Computed values

Within r²SCAN+D3(BJ), a tungsten-on-silicon substitution (site 2 of 2) in SiSe2 [P2_1/c] (1 in 8) is found to have a lattice constant a of 6.374 Å, a lattice constant b of 16.91 Å, a lattice constant c of 6.330 Å, a mean distance from the doped site to its 4 nearest neighbours of 2.370 Å and a change in volume per atom of 2.122 %. Mg2Rh2Zn [P4/mbm] was studied in r2SCAN meta-GGA, where its lattice constant a equals 6.488 Å and its lattice constant c equals 3.809 Å. Sb substituting for Sn (site 2 of 4) in Si6CSn4Ge [P1] (1 in 12) was studied in r2SCAN meta-GGA, where its lattice constant a equals 5.629 Å, its lattice constant b equals 6.875 Å, its lattice constant c equals 8.055 Å, its mean distance from the doped site to its 4 nearest neighbours equals 2.673 Å and its change in volume per atom equals 0.163 %. Within r2SCAN meta-GGA, a phosphorus-on-sulfur substitution (site 3 of 5) in Mg4Zn4S5Te3 [P3m1] (1 in 15) is found to have a lattice constant a of 4.074 Å, a lattice constant c of 27.29 Å, a mean distance from the doped site to its 4 nearest neighbours of 2.368 Å and a change in volume per atom of -0.437 %.